Calculated properties

H-transfer step from adsorbed CH2CH to the Rh(100) surface, CH2CH* → CH2C* + H* by RPBE//rev-vdW-DF2 => reaction barrier measured from the adsorbed reactant 0.41 eV
bond scission in CC(O)O* to give CO2* and a carbon adatom on Ru(10-15) with a pre-existing oxygen adlayer of 14.8 atoms per nm², 1.35 nm² cell by optB88-vdW//rev-vdW-DF2 (remark: the same calculation in rev-vdW-DF2 missed its lab check on clean surfaces' barriers; the layer rearranges into a higher form than its reference, and a lower one may exist; the search may have missed a lower arrangement of the layer) => reaction barrier measured from the adsorbed reactant 0.57 eV